First-principles data

HfCo5 in F-43m, (111) surface by r2SCAN -> surface energy 2.47 J/m2
Be₂C₃Ti₂(011̄5) in R3̄m by r2SCAN -> work function 4.24 eV
Ge₃N₄ in I4̄3d by HSE06 -> calculated band gap 3.46 eV
K4Ba10CuNb15O50 in P2/m, (001) surface by r2SCAN -> adsorption energy of H2O on a metal or metalloid ion -0.84 eV, adsorption energy of NH3 on a metal or metalloid ion -1.25 eV, adsorption energy of H2O on a metal or metalloid ion less that of NH3 0.41 eV
AlFe₃Sc₂ in R3̄m by r2SCAN -> shear modulus 71 GPa, Young's modulus 174 GPa
MnO₇P₂ in P2₁ by r²SCAN+U -> magnetic moment 0.00 μB/atom
ORuTc₃(0001) in P3̄m1 by r2SCAN -> surface energy 0.04 J/m2
Ba₄O₁₂TeZr₃ in Im3̄m by r2SCAN -> density 6.25 g/cm³, energy above competing phases 77 meV/atom, cohesive energy 6.22 eV/atom
GePdS in Pca2₁ by r2SCAN -> formation energy -0.49 eV/atom
Ag4SiO4 in P42/n by r2SCAN (remark: no self-trapped carrier was found) -> electron self-trapping energy 0.00 eV
K₂H₂C(CO₃) in Cmcm by r²SCAN+rVV10 -> magnetic moment 0.00 μB/atom
LaPt in Pnma by r2SCAN -> volume 25.2 Å³/atom
Ti4C2O in C2/m by r2SCAN -> formation energy -1.40 eV/atom
LaMoSe₁₄Ta₃W₃(0001) in P6̄ by r²SCAN+rVV10 -> semilocal ionisation energy 3.29 eV, semilocal electron affinity 2.26 eV
BeTe₄Zn₃(120) in Pmn2₁ by r²SCAN+rVV10 -> surface energy 0.43 J/m2
Cu2BeSiTe4 in Pmn21 by r²SCAN+rVV10 -> density 5.66 g/cm³, energy above competing phases 27 meV/atom, cohesive energy 3.55 eV/atom